Computed values

With LAK on r2SCAN geometries, we obtain for antimony-doped anatase TiO2 (I41/amd), 3.12% Ti-site substitution, 9.1×10²⁰ cm⁻³ (regularly spaced neutral dopants, constrained to the pristine r2SCAN cell, no SO coupling) (remark: not checked against measurements) a band velocity relative to the undoped band's (corrected for the array's band folding, at the Fermi surface) of 0.96, a spectral weight kept by the unfolded band (at the Fermi surface) of 94 %, a share of the band on Sb (at the Fermi surface) of 0.1 % and a share of the band on the replaced atom before doping (at the Fermi surface) of 3.0 %.
Calculations on the Ir_Zr defect in baddeleyite (zirconium(IV) oxide) (spin-polarized, total moment 1 μB at charge state -2 and 0 μB at charge state -3) with DD-r2SCAN (remark: one charge is never the lowest (negative U); the host also self-traps holes; such values missed their lab check) yield an emission width at 0 K (hole capture at charge -3) of 0.47 eV.
With r2SCAN with HSE06 band edges, we obtain for the C_P defect in cubic Ga3AlP4 (P-43m) (ordered alloy, chemical potentials referenced to the elemental phases) (remark: not checked against measurements) a formation energy with Fermi level in mid gap of 2.25 eV and a most stable charge with Fermi level in mid gap of -1 e.
Calculations on a nearest-neighbor Y_Hf–H_i pair in baddeleyite-type hafnium(IV) oxide (total magnetization (μB): 1 for q = -1, 0 for q = -2, metastable minimum for q = -2) with r²SCAN (remark: one charge is never the lowest (negative U); the pair isn't bound at some charges; one charge would lose its carrier to a band; from an extrapolated curve; such values missed their lab check) yield a relaxation energy (charge -2, from the geometry of charge -1) of 0.38 eV and a Huang Rhys factor (charge -2, from the geometry of charge -1) of 8.0.
With PBEsol on HSE06 geometries, we obtain for a nearest-neighbor Si_Al–Ti_Al pair in wurtzite aluminium nitride (charge 0, spin 1, about C1 symmetry, nucleus: Al with 4 N at 1.83 to 1.90 Å, 3.16 Å from the atom with the most spin) (remark: the isotropic part lacks core polarization) an isotropic ²⁷Al hyperfine coupling a of 15.1 MHz and an axial ²⁷Al hyperfine coupling b (A∥ = a + 2b) of 0.80 MHz.
Calculations on Pt on Si's site next to Te on Si's site in diamond cubic Si (Fd-3m) (in its lowest form at each charge) with HSE (remark: the spin is unsure) yield a change in formation energy at a hydrostatic volume change of -1.5% (charge 0) of 100 meV, a change in formation energy at a hydrostatic volume change of +1.5% (charge 0) of -98 meV, a change in formation energy at -2% biaxial strain in the (001) plane in the most favourable orientation (charge 0) of -8 meV, a change in formation energy at +2% biaxial strain in the (001) plane in the most favourable orientation (charge 0) of -386 meV, a change in formation energy at -1% strain under uniaxial stress along [110] in the most favourable orientation (charge 0) of -78 meV and a change in formation energy at +1% strain under uniaxial stress along [110] in the most favourable orientation (charge 0) of -110 meV.
With r2SCAN+rVV10, we obtain for a neutral Te atom on Si's site in clean Si(001)-2×1 (2.36 nm² cell) (remark: includes a rearrangement of the surface) a mean length of the Te atom's bonds to the host (in the top atomic layer) of 2.66 Å, a mean length of the Te atom's bonds to the host (in the third atomic layer (under a dimer row)) of 2.60 Å and a mean length of the Te atom's bonds to the host (in the fourth atomic layer (under a dimer row)) of 2.80 Å.
Calculations on the Pt(111)/wz-Al0.67Sc0.33N(0001)/Pt(111) heterostructure under short-circuit conditions (8 cation planes thick, ordered alloy with zigzag chains of the rarer cation, fcc Pt strained to fit the film, abrupt single-domain model, polarized from bottom to top, with one added H atom in the top electrode, one per 55 Å², neutral cell) with LDA on r2SCAN+rVV10 geometries (remark: not checked against measurements) yield a formation energy of the added H (relative to H2 at 0 K, uncorrected) of -0.22 eV.
Calculations on the reaction AlBr2I* → AlBrI* + Br* on Al-terminated D023-ZrAl3(110) with harmonic transition-state theory on optB88-vdW//rev-vdW-DF2 (remark: the same calculation in rev-vdW-DF2 missed its lab check on barriers) yield a log10 of the forward rate constant in s⁻¹ (200 °C) of 12.2, a log10 of the forward rate constant in s⁻¹ (300 °C) of 12.3, a log10 of the forward rate constant in s⁻¹ (400 °C) of 12.3, a log10 of the backward rate constant in s⁻¹ (300 °C, per site at unit coverages) of 11.0 and a log10 of the reaction probability per collision from the gas (300 °C) of 0.0.
With r²SCAN, we obtain for germanium (space group Fd-3m) substitutionally doped with vanadium to 6.8×10²⁰ atoms/cm³ (1.56 atomic percent) (periodic neutral impurities, r2SCAN lattice of the undoped host) a mean linear lattice strain if the cell were freed of 0.099 % and a linear lattice strain per dopant density of 1.45 Å³.
With PBEsol on HSE06 geometries, we obtain for interstitial H (charge +1; 3.6 Å into the amorphous Al2O3 from the interface; nearest its centre are H at 0.0 Å, O at 1.0 Å and O at 2.1 Å) in a stack of amorphous Al2O3 film on amorphous In3GaZn2O8 (remark: atoms' shifts narrowly missed their lab check; one small model of the interface; includes a wider rearrangement of the stack) an initial-state Al 2p binding-energy shift caused by the defect (one atom 3.0 Å from the defect's centre) of 0.44 eV, an initial-state O 1s binding-energy shift caused by the defect (one atom 3.1 Å from the defect's centre) of 0.24 eV, an initial-state Al 2p binding-energy shift caused by the defect (one atom 3.1 Å from the defect's centre) of 0.23 eV and an initial-state Al 2p binding-energy shift caused by the defect (one atom 3.2 Å from the defect's centre) of 0.36 eV.
With r2SCAN ΔSCF on r2SCAN+rVV10 geometries, we obtain for a C atom (bonded to H, O and 2 C) of intact adsorbed AlMe2(OiPr) on bare W(110) slab (at a coverage of 0.88/nm²) (remark: its lab check passed, but had no case like this; at best metastable, as a reacted form is lower) a core-level C 1s binding energy (from the Fermi level, calibrated to one measured line) of 286.24 eV.
Calculations on BP (F-43m) with Mg on 3.12% of the B sites (1.3×10²¹ cm⁻³) (periodic array of neutral dopants, at the undoped r2SCAN lattice, no spin-orbit coupling) with HSE06 on r2SCAN geometries (remark: not checked against measurements; its carriers are neither clearly free nor bound; the valence band edge is ill-defined) yield a calculated mean energy of the impurity band in the gap (above the valence band edge) of 0.11 eV, a calculated bottom of the impurity band in the gap (above the valence band edge) of -0.13 eV, a calculated top of the impurity band in the gap (above the valence band edge) of 0.38 eV, a filling of the impurity band in the gap of 75 %, a share on Mg of the impurity band in the gap of 4 % and a share on Mg's neighbors of the impurity band in the gap of 31 %.
Calculations on the second TS of Si-N bond scission by the HF2⁻ ion in aqueous solution (SiF3-NHSiF3 cluster model of silicon nitride) (3 further explicit waters, etchant at 1 mol/L, associative path; at this point: 2 H transfers) with B3LYP-D4/C-PCM yield a Si-N distance (bond to the leaving group) of 1.740 Å and a magnitude of the imaginary frequency of 510 cm-1.
Calculations on the overall deposition reaction MoF6(g) + 3/2 Si2H6(g) → Mo(s) + 3 SiF2(g) + 9/2 H2(g) with optB88-vdW//rev-vdW-DF2 (remark: this method missed its lab check, putting depositions too far uphill) yield an electronic reaction energy of -1.90 eV, a reaction free energy with each gas at 1 bar (200 °C) of -5.38 eV, a reaction free energy with each gas at 1 bar (300 °C) of -6.04 eV and a reaction free energy with each gas at 1 bar (400 °C) of -6.70 eV.
Calculations on Ca,Mo co-doped antipolar orthorhombic Pbca HfO2 with 3.12% Ca and 3.12% Mo on the cation sites (relaxed lattice parameters and positions (zero stress), one Hf30CaMoO64 SQS, no configurational averaging) with r2SCAN+rVV10 yield a volume per cation site of 32.94 Å³.